DFT results

| Compound | Case | Method | Remark | Vacuum-level difference ΔE_vac between the two sides (absolute value) [eV] |
|---|---|---|---|---|
| a free-standing (100) film of 6 cation layers cut from monoclinic (P21/c) Hf0.5Zr0.5O2 | Hf and Zr in alternate planes, with 1 HCl taken up on each face per 27 Å² cell | LDA on r2SCAN+rVV10 geometries | not checked against measurements; sensitive to the arrangement of H | 0.03 |
| vacuum-separated HfO2 (011) slab containing 8 cation layers and constructed from the monoclinic structure (space group P21/c) | surface loading of 2 H2O for every 37 Å² of each face | r2SCAN on r2SCAN+rVV10 geometries | not checked against measurements; sensitive to the arrangement of H | 0.01 |